Simulation summary

the gas-phase reaction HfFI3 + HI → HfI4 + HF was studied in PW6B95-D3(BJ)//ωB97X-D3(BJ) (remark: the same calculation in ωB97M-V missed its lab check on transition metals' reaction enthalpies), where its ΔHr(T = 298 K) equals 31.3 kJ/mol.
Within PBE0-D3(BJ)//ωB97X-D3(BJ), the gas-phase reaction ZrCl2I2 + HI → ZrClI3 + HCl (remark: the same calculation in ωB97M-V missed its lab check on transition metals' reaction enthalpies) is found to have a ΔHr(T = 298 K) of 9.5 kJ/mol.
the gas-phase reaction InCl3 + PH3 → In(PH2)Cl2 + HCl was studied in PW6B95-D3(BJ)//ωB97X-D3(BJ), where its ΔHr(T = 298 K) equals 35.0 kJ/mol.
the gas-phase formation of MoHI3 and SiI(CH3)3 from MoI4 and SiH(CH3)3 via ligand exchange was studied in ωB97M-V//ωB97X-D3(BJ) (remark: not checked against measurements), where its ΔHr(T = 298 K) equals 18.2 kJ/mol, its ΔGr at 1 bar and 100 °C equals 9.0 kJ/mol, its ΔGr at 1 bar and 200 °C equals 5.7 kJ/mol, its ΔGr at 1 bar and 300 °C equals 2.1 kJ/mol and its ΔGr at 1 bar and 400 °C equals -1.6 kJ/mol.
the gas-phase abstraction SiH(N(CH3)2)3 + NH2 → SiH(N(CH2)(CH3))(N(CH3)2)2 + NH3 was studied in ωB97M-V//ωB97X-D3(BJ), where its ΔHr(T = 298 K) equals -68.6 kJ/mol, its ΔGr at 1 bar and 100 °C equals -72.7 kJ/mol, its ΔGr at 1 bar and 200 °C equals -74.0 kJ/mol, its ΔGr at 1 bar and 300 °C equals -75.3 kJ/mol and its ΔGr at 1 bar and 400 °C equals -76.8 kJ/mol.
Within PW6B95-D3(BJ)//ωB97X-D3(BJ), the gas-phase protolysis Pt(CH3)2(cod) + CH3SH → Pt(CH3S)(CH3)(cod) + CH4 (cod: 1,5-cyclooctadiene) (remark: the same calculation in ωB97M-V missed its lab check on transition metals' reaction enthalpies) is found to have a ΔHr(T = 298 K) of -111.3 kJ/mol.
the gas-phase ligand exchange W(CH3)6 + Zn(C2H5)2 → W(C2H5)(CH3)5 + Zn(C2H5)(CH3) was studied in PBE0-D3(BJ)//ωB97X-D3(BJ) (remark: not checked against measurements), where its ΔHr(T = 298 K) equals -14.1 kJ/mol.
Within PBE0-D3(BJ)//ωB97X-D3(BJ), the gas-phase reaction CpMo(CO)2(CH2CHCH2) + TiCl4 → CpMo(CO)2Cl + Ti(CH2CHCH2)Cl3 (remark: not checked against measurements) is found to have a ΔHr(T = 298 K) of 149.1 kJ/mol.